Simulation summary

## K2NiF4-type Sr2ZrO4, under 12 GPa
MS2 results
calculated minimum direct band gap: 3.656 eV